Computed values

Task: estimate the HSE result for a missing oxygen atom neighboring an aluminum atom occupying an yttrium lattice site in bixbyite Y2O3 (charge -1, spin 1/2, on the Y site with 6 O at a mean 2.28 Å, about C1 symmetry, nucleus: Y with 5 O at 2.18 to 2.34 Å, 4.12 Å from the atom with the most spin) (remark: hardly checked against measurements for such a metal; the orbital term is left out, and may be large; the isotropic part lacks core polarization).
Answer: yttrium-89 principal hyperfine coupling closest to zero -70.4 MHz, ⁸⁹Y principal hyperfine coupling constant (intermediate in magnitude) -71.1 MHz and ⁸⁹Y HFC principal value (largest in magnitude) -87.2 MHz